With transition-state theory with Eckart tunneling on PBE0-D3(BJ)//ωB97X-D3(BJ), we obtain for the gas-phase conversion of Pt(NH2)F5 to Pt(NH2)2F4 via protonolysis by NH3 with release of HF (remark: the same calculation in ωB97M-V missed its lab check on rates; needs a change of spin, so may be far slower; overstated, as the saddle lies below the reactants; a path in another spin may be far faster; strong spin-orbit coupling is left out) a log10 of the high-pressure-limit rate constant (cm³ molecule⁻¹ s⁻¹) for the triplet pathway at 100 °C of -14.1, a log10 of the high-pressure-limit rate constant (cm³ molecule⁻¹ s⁻¹) for the triplet pathway at 200 °C of -13.7, a log10 of the high-pressure-limit rate constant (cm³ molecule⁻¹ s⁻¹) for the triplet pathway at 300 °C of -13.4 and a log10 of the high-pressure-limit rate constant (cm³ molecule⁻¹ s⁻¹) for the triplet pathway at 400 °C of -13.1.